Computed values

With r²SCAN+SOC, we obtain for PtPd2Zn in Pmmm an E_f of -0.33 eV atom⁻¹.